DFT results

1. Na3ZrV2S6 in No. 12: r2SCAN formation energy -1.53 eV per atom
2. LaAu3Ga3 in No. 59: r2SCAN formation energy -0.61 eV per atom
3. HoMnSi in No. 62: r2SCAN formation energy -0.67 eV per atom
4. SrS4O13 in No. 15: r2SCAN formation energy -1.60 eV per atom
5. CaCuAuP in P4/nmm: r2SCAN formation energy -0.70 eV per atom
6. LaRu in No. 194: r2SCAN formation energy -0.24 eV per atom
7. Mg2Ni3Al in No. 166: r2SCAN formation energy -0.34 eV per atom
8. Tc2C in P63/mmc: r2SCAN formation energy -0.09 eV per atom